Simulation summary

DFT (r2SCAN) gives a 2D sheet of ordered SiAs0.5P0.5 (remark: doubtful: it includes the strain energy of another functional's geometry) a heat of formation of -0.13 eV atom⁻¹.